Computed values

Compound; Space group; Functional; Remark; ΔHf [eV/atom]; experiment
Pb3CdSnS5; R3m, #160; PBEsol; -; -0.53; -
MgBeSi2As4; I-4, #82; PBEsol; -; -0.20; -
BaNi2Si2N; I4/mmm, #139; PBEsol; -; -0.77; -
Sn3SiGe4; Amm2; PET-MAD-S 1.6 (machine-learned potential); -; 0.09; -
NbTaS3Se; P3m1, #156; RPA@r2SCAN; -; -1.13; -
TaRu5Al4; P4/mmm, #123; WC; -; -0.63; -
BaSrI2Br2; Pmn21; r2SCAN; -; -2.41; -
Sr2Ca2Mg2AsP3; Cm, #8; PET-OMat-S+D3(BJ) (machine-learned potential); -; -1.11; -
MoGaSb; I4mm, #107; PET-OMAD-S (machine-learned potential); -; -0.07; -
Sr3InO; Pm-3m, #221; r2SCAN; -; -1.47; -
BaPt4In; F-43m, #216; rSCAN; doubtful: it includes the strain energy of another functional's geometry; -0.59; -
HfIr; P4/mmm, #123; SCAN; -; -1.09; HfIr (phase not stated): formation enthalpy = -196.1 kJ/mol (crystal structure not reported)
In2SeBr4; I4/mmm; rev-vdW-DF2; -; -0.64; -
LaAuO3; Ama2, #40; MACE-MPA-0 (machine-learned potential); -; -2.05; -
Na4Cd2S2TeSe; Cm; r2SCAN; -; -1.05; -
CdSc2ZrO; P4/mmm; MS2; -; -1.36; -